Computed values

1. amorphous InZnO_x (In/Zn = 1/3), H atom (of a hydroxyl; nearest O at 0.987 and 1.82 Å; its O has Zn at 1.98 Å (which has 4 O), In at 2.28 Å (5 O)) at interstitial H (charge +1; as a hydroxyl; nearest metals Zn at 2.3 Å, In at 2.7 Å, Zn at 2.7 Å, Zn at 2.8 Å and In at 2.8 Å): LAK on r2SCAN geometries (remark: such values missed their lab check, which had only other elements; a learned potential made the glass) ²H C_Q 0.232 MHz, asymmetry parameter η of the electric field gradient tensor 0.02
2. amorphous 2:3:1 indium-gallium-zinc oxide, H atom (neighbours Ga at 1.60 Å (which has 3 O), In at 1.89 Å (5 O); nearest O at 2.53 and 2.63 Å) at an O vacancy holding one H (charge +1; as H on metal; the missing O was bonded to 2 In and 1 Ga; nearest metals Ga at 1.7 Å, In at 2.1 Å, In at 3.3 Å, In at 3.5 Å and Ga at 3.6 Å): HSE06 on r2SCAN geometries (remark: such values missed their lab check, which had only other elements; a learned potential made the glass) ²H C_Q 0.097 MHz, asymmetry parameter η of the electric field gradient tensor 0.15
3. amorphous InGaZnO4 (cooled at 270 K/ps), H atom (neighbours Ga at 1.80 Å (which has 4 O), Zn at 1.80 Å (4 O), Zn at 1.97 Å (4 O); nearest O at 2.39 and 2.40 Å) at interstitial H (charge -1; as H on metal; nearest metals Ga at 1.8 Å, Zn at 1.8 Å, Zn at 2.0 Å, Ga at 2.7 Å and In at 3.5 Å): DFT-r2SCAN (remark: such values missed their lab check, which had only other elements; a learned potential made the glass; usually not the lowest form at this charge) ²H C_Q 0.046 MHz, asymmetry parameter η of the electric field gradient tensor 0.57
4. amorphous 5:1:6 indium-gallium-zinc oxide, H atom (of a hydroxyl; nearest O at 0.971 and 2.41 Å; its O has Zn at 2.03 Å (which has 4 O), In at 2.25 Å (6 O), In at 2.33 Å (6 O)) at interstitial H (charge +1; as a hydroxyl; nearest metals Zn at 2.4 Å, Zn at 2.6 Å, In at 2.7 Å, In at 2.9 Å and Zn at 3.0 Å): HSE06 on r2SCAN geometries (remark: such values missed their lab check, which had only other elements; a learned potential made the glass) ²H C_Q 0.289 MHz, asymmetry parameter η of the electric field gradient tensor 0.03
5. amorphous 2:1:1 indium-gallium-zinc oxide, H atom (neighbours Ga at 1.57 Å (which has 3 O), In at 2.00 Å (4 O); nearest O at 2.44 and 2.45 Å) at an O vacancy holding two H (charge 0; as two H on metals; the missing O was bonded to 1 In, 1 Ga and 2 Zn; nearest metals In at 1.9 Å, Ga at 2.0 Å, Zn at 2.1 Å, Zn at 2.2 Å and Zn at 3.6 Å): LAK on r2SCAN geometries (remark: such values missed their lab check, which had only other elements; a learned potential made the glass) ²H C_Q 0.083 MHz, asymmetry parameter η of the electric field gradient tensor 0.32
6. amorphous 1:1:2 indium-gallium-zinc oxide, H atom (of a hydroxyl; nearest O at 0.966 and 2.81 Å; its O has Zn at 2.05 Å (which has 5 O), Zn at 2.06 Å (4 O), In at 2.37 Å (5 O)) at interstitial H (charge +1; as a hydroxyl; nearest metals Zn at 2.5 Å, Zn at 2.6 Å, In at 2.8 Å, Zn at 2.8 Å and Zn at 2.9 Å): HSE06 on r2SCAN geometries (remark: such values missed their lab check, which had only other elements; a learned potential made the glass) ²H C_Q 0.309 MHz, asymmetry parameter η of the electric field gradient tensor 0.01
7. amorphous In-Ga-Zn oxide (In:Ga:Zn = 2:2:1), H atom (of a hydroxyl; nearest O at 1.001 and 1.62 Å; its O has Ga at 1.93 Å (which has 5 O), In at 2.19 Å (6 O)) at interstitial H (charge -1; as a hydroxyl; nearest metals Ga at 2.3 Å, In at 2.5 Å, In at 2.7 Å, In at 2.9 Å and Zn at 3.2 Å): DFT-r2SCAN (remark: such values missed their lab check, which had only other elements; a learned potential made the glass; metals trap two of the electrons, and in HSE06 such forms are almost never as stable as charge +1) ²H C_Q 0.185 MHz, asymmetry parameter η of the electric field gradient tensor 0.11
8. a-Ga₂O₃, H atom (neighbours Ga at 1.66 Å (which has 2 O), Ga at 1.86 Å (4 O); nearest O at 2.31 and 2.52 Å) at an O vacancy holding one H (charge -1; as H on metal; the missing O was bonded to 4 Ga; nearest metals Ga at 1.9 Å, Ga at 2.1 Å, Ga at 2.2 Å, Ga at 2.3 Å and Ga at 3.2 Å): HSE06 on r2SCAN geometries (remark: such values missed their lab check, which had only other elements; a learned potential made the glass; metals trap two of the electrons, and in HSE06 such forms are almost never as stable as charge +1) ²H C_Q 0.060 MHz, asymmetry parameter η of the electric field gradient tensor 0.58
9. amorphous InGaO_x (In/Ga = 3/1), H atom (of a hydroxyl; nearest O at 0.973 and 2.29 Å; its O has In at 2.21 Å (which has 6 O), In at 2.25 Å (6 O), In at 2.41 Å (7 O)) at interstitial H (charge +1; as a hydroxyl; nearest metals In at 2.7 Å, In at 2.8 Å, In at 2.8 Å, Ga at 3.0 Å and In at 3.2 Å): HSE06 on r2SCAN geometries (remark: such values missed their lab check, which had only other elements; a learned potential made the glass; includes a lasting rearrangement of the glass) ²H C_Q 0.279 MHz, asymmetry parameter η of the electric field gradient tensor 0.02
10. amorphous 10:1:1 indium-gallium-zinc oxide, H atom (neighbours In at 1.93 Å (which has 4 O), In at 1.97 Å (4 O); nearest O at 2.88 and 2.90 Å) at an O vacancy holding two H (charge +2; as one H on metal and a hydroxyl; the missing O was bonded to 3 In and 1 Zn; nearest metals In at 1.9 Å, In at 2.3 Å, Zn at 2.6 Å, In at 2.8 Å and In at 3.4 Å): HSE06 on r2SCAN geometries (remark: such values missed their lab check, which had only other elements; a learned potential made the glass) ²H C_Q 0.053 MHz, asymmetry parameter η of the electric field gradient tensor 0.15
11. amorphous 2:1:3 indium-gallium-zinc oxide, H atom (neighbours Ga at 1.68 Å (which has 4 O), Zn at 1.99 Å (4 O); nearest O at 2.43 and 2.49 Å) at interstitial H (charge -1; as H on metal; nearest metals Ga at 1.7 Å, Zn at 2.0 Å, Zn at 2.4 Å, Zn at 2.8 Å and Zn at 3.2 Å): DFT-r2SCAN (remark: such values missed their lab check, which had only other elements; a learned potential made the glass; usually not the lowest form at this charge) ²H C_Q 0.043 MHz, asymmetry parameter η of the electric field gradient tensor 0.25
12. amorphous In-Ga-Zn oxide (In:Ga:Zn = 3:2:1), H atom (neighbours In at 1.80 Å (which has 5 O), In at 2.36 Å (6 O); nearest O at 2.55 and 2.57 Å) at an O vacancy holding one H (charge +1; as H on metal; the missing O was bonded to 2 In and 2 Ga; nearest metals In at 2.0 Å, Ga at 2.3 Å, In at 2.3 Å, Ga at 2.4 Å and In at 2.9 Å): LAK on r2SCAN geometries (remark: such values missed their lab check, which had only other elements; a learned potential made the glass) ²H C_Q 0.052 MHz, asymmetry parameter η of the electric field gradient tensor 0.15
13. amorphous GaZnO_x (Ga/Zn = 1/1), H atom (of a hydroxyl; nearest O at 1.001 and 1.71 Å; its O has Ga at 1.88 Å (which has 4 O), Zn at 2.07 Å (5 O), Zn at 2.27 Å (5 O)) at interstitial H (charge +1; as a hydroxyl; nearest metals Ga at 2.2 Å, Zn at 2.4 Å, Zn at 2.5 Å, Zn at 2.6 Å and Ga at 2.7 Å): DFT-r2SCAN (remark: such values missed their lab check, which had only other elements; a learned potential made the glass) ²H C_Q 0.191 MHz, asymmetry parameter η of the electric field gradient tensor 0.10
14. amorphous Ga-Zn oxide (Ga:Zn = 5:1), H atom (of a hydroxyl; nearest O at 0.969 and 1.99 Å; its O has Ga at 1.96 Å (which has 5 O), Ga at 1.98 Å (5 O)) at interstitial H (charge -1; as a hydroxyl; nearest metals Ga at 2.3 Å, Ga at 2.4 Å, Ga at 2.4 Å, Ga at 2.9 Å and Ga at 3.0 Å): HSE06 on r2SCAN geometries (remark: such values missed their lab check, which had only other elements; a learned potential made the glass; metals trap two of the electrons, and in HSE06 such forms are almost never as stable as charge +1) ²H C_Q 0.282 MHz, asymmetry parameter η of the electric field gradient tensor 0.04
15. amorphous 1:4:1 indium-gallium-zinc oxide, H atom (neighbours Ga at 1.55 Å (which has 3 O), Zn at 1.71 Å (4 O); nearest O at 2.22 and 2.59 Å) at interstitial H (charge -1; as H on metal; nearest metals Ga at 1.5 Å, Zn at 1.7 Å, Ga at 2.9 Å, Ga at 3.3 Å and Ga at 3.4 Å): LAK on r2SCAN geometries (remark: such values missed their lab check, which had only other elements; a learned potential made the glass; usually not the lowest form at this charge) ²H C_Q 0.102 MHz, asymmetry parameter η of the electric field gradient tensor 0.21
16. amorphous InZnO_x (In/Zn = 1/2), H atom (of a hydroxyl; nearest O at 0.986 and 1.85 Å; its O has Zn at 1.98 Å (which has 4 O), Zn at 2.10 Å (5 O), Zn at 2.14 Å (5 O)) at interstitial H (charge -1; as a hydroxyl; nearest metals Zn at 2.3 Å, Zn at 2.6 Å, Zn at 2.6 Å, Zn at 2.6 Å and Zn at 2.7 Å): DFT-r2SCAN (remark: such values missed their lab check, which had only other elements; a learned potential made the glass; it may ionize in a larger cell; metals trap two of the electrons, and in HSE06 such forms are almost never as stable as charge +1) ²H C_Q 0.233 MHz, asymmetry parameter η of the electric field gradient tensor 0.03
17. amorphous 1:1:4 indium-gallium-zinc oxide, H atom (neighbours Zn at 1.68 Å (which has 3 O), Zn at 1.72 Å (3 O); nearest O at 2.83 and 2.93 Å) at an O vacancy holding one H (charge -1; as H on metal; the missing O was bonded to 1 In and 2 Zn; nearest metals Zn at 1.9 Å, Zn at 1.9 Å, In at 2.5 Å, Zn at 3.0 Å and Ga at 3.1 Å): LAK on r2SCAN geometries (remark: such values missed their lab check, which had only other elements; a learned potential made the glass; metals trap two of the electrons, and in HSE06 such forms are almost never as stable as charge +1; includes a lasting rearrangement of the glass) ²H C_Q 0.049 MHz, asymmetry parameter η of the electric field gradient tensor 0.73
18. amorphous 5:1:3 indium-gallium-zinc oxide, H atom (of a hydroxyl; nearest O at 1.005 and 1.68 Å; its O has In at 2.21 Å (which has 6 O), In at 2.33 Å (6 O), In at 2.44 Å (5 O)) at interstitial H (charge +1; as a hydroxyl; nearest metals In at 2.5 Å, In at 2.6 Å, In at 2.7 Å, In at 2.7 Å and In at 3.0 Å): LAK on r2SCAN geometries (remark: such values missed their lab check, which had only other elements; a learned potential made the glass) ²H C_Q 0.178 MHz, asymmetry parameter η of the electric field gradient tensor 0.10
19. amorphous In-Ga-Zn oxide (In:Ga:Zn = 4:2:3), H atom (of a hydroxyl; nearest O at 0.974 and 1.89 Å; its O has In at 2.17 Å (which has 5 O), In at 2.32 Å (6 O), In at 2.34 Å (6 O)) at interstitial H (charge +1; as a hydroxyl; nearest metals Zn at 2.4 Å, In at 2.4 Å, In at 2.7 Å, In at 2.8 Å and In at 3.0 Å): DFT-r2SCAN (remark: such values missed their lab check, which had only other elements; a learned potential made the glass) ²H C_Q 0.264 MHz, asymmetry parameter η of the electric field gradient tensor 0.07
20. amorphous 1:3:2 indium-gallium-zinc oxide, H atom (neighbours Ga at 1.54 Å (which has 3 O); nearest O at 2.44 and 2.52 Å) at interstitial H (charge -1; as H on metal; nearest metals Ga at 1.5 Å, Zn at 2.5 Å, In at 2.5 Å, Ga at 3.0 Å and Zn at 3.4 Å): LAK on r2SCAN geometries (remark: such values missed their lab check, which had only other elements; a learned potential made the glass; usually not the lowest form at this charge) ²H C_Q 0.085 MHz, asymmetry parameter η of the electric field gradient tensor 0.12
21. amorphous InZnO_x (In/Zn = 1/5), H atom (of a hydroxyl; nearest O at 0.976 and 1.83 Å; its O has Zn at 1.96 Å (which has 4 O), Zn at 2.03 Å (4 O), In at 2.46 Å (4 O)) at interstitial H (charge -1; as a hydroxyl; nearest metals Zn at 2.3 Å, Zn at 2.4 Å, Zn at 2.4 Å, Zn at 2.5 Å and In at 2.8 Å): HSE06 on r2SCAN geometries (remark: such values missed their lab check, which had only other elements; a learned potential made the glass; it may ionize in a larger cell; metals trap two of the electrons, and in HSE06 such forms are almost never as stable as charge +1) ²H C_Q 0.259 MHz, asymmetry parameter η of the electric field gradient tensor 0.07
22. amorphous 2:1:2 indium-gallium-zinc oxide, H atom (neighbours Zn at 1.70 Å (which has 3 O), In at 1.81 Å (5 O), In at 2.44 Å (5 O); nearest O at 2.39 and 2.44 Å) at interstitial H (charge -1; as H on metal; nearest metals Zn at 1.7 Å, In at 1.8 Å, In at 2.4 Å, In at 3.1 Å and Zn at 3.6 Å): DFT-r2SCAN (remark: such values missed their lab check, which had only other elements; a learned potential made the glass; usually not the lowest form at this charge) ²H C_Q 0.061 MHz, asymmetry parameter η of the electric field gradient tensor 0.50
23. amorphous 3:1:1 indium-gallium-zinc oxide, H atom (neighbours Zn at 1.68 Å (which has 3 O), In at 1.83 Å (5 O); nearest O at 2.66 and 2.77 Å) at an O vacancy holding one H (charge -1; as H on metal; the missing O was bonded to 3 In; nearest metals In at 1.8 Å, In at 2.0 Å, In at 2.5 Å, Zn at 2.6 Å and In at 3.6 Å): DFT-r2SCAN (remark: such values missed their lab check, which had only other elements; a learned potential made the glass; metals trap two of the electrons, and in HSE06 such forms are almost never as stable as charge +1) ²H C_Q 0.076 MHz, asymmetry parameter η of the electric field gradient tensor 0.15
24. amorphous InZnO_x (In/Zn = 1/1), H atom (neighbours Zn at 1.77 Å (which has 3 O), In at 1.86 Å (5 O); nearest O at 2.61 and 2.64 Å; H at 2.19 Å) at an O vacancy holding two H (charge 0; as two H on metals; the missing O was bonded to 3 In and 1 Zn; nearest metals Zn at 1.9 Å, In at 2.1 Å, In at 2.2 Å, In at 2.7 Å and Zn at 3.2 Å): HSE06 on r2SCAN geometries (remark: such values missed their lab check, which had only other elements; a learned potential made the glass) ²H C_Q 0.065 MHz, asymmetry parameter η of the electric field gradient tensor 0.12
25. amorphous InZnO_x (In/Zn = 5/1), H atom (of a hydroxyl; nearest O at 0.982 and 1.85 Å; its O has Zn at 2.06 Å (which has 4 O), In at 2.23 Å (6 O), In at 2.28 Å (5 O)) at interstitial H (charge +1; as a hydroxyl; nearest metals In at 2.4 Å, Zn at 2.5 Å, In at 2.6 Å, Zn at 2.9 Å and In at 3.2 Å): LAK on r2SCAN geometries (remark: such values missed their lab check, which had only other elements; a learned potential made the glass) ²H C_Q 0.246 MHz, asymmetry parameter η of the electric field gradient tensor 0.06
26. amorphous GaZnO_x (Ga/Zn = 1/2), H atom (neighbours Ga at 1.63 Å (which has 4 O), Zn at 1.80 Å (5 O); nearest O at 2.31 and 2.44 Å) at interstitial H (charge -1; as H on metal; nearest metals Ga at 1.6 Å, Zn at 1.8 Å, Zn at 2.8 Å, Ga at 2.9 Å and Ga at 2.9 Å): HSE06 on r2SCAN geometries (remark: such values missed their lab check, which had only other elements; a learned potential made the glass; usually not the lowest form at this charge) ²H C_Q 0.060 MHz, asymmetry parameter η of the electric field gradient tensor 0.52